Calculated properties

r2SCAN+rVV10 predicts that Bi2O2Te (space group I4/mmm, tetragonal) has a formation energy of -1.0 eV per atom.
In experiments on Ta2O5 (phase not stated), the formation enthalpy is -2090 kJ/mol (298 K). r2SCAN+rVV10 gives B-Ta2O5 (space group C2/c, monoclinic) a formation energy of -3.1 eV per atom.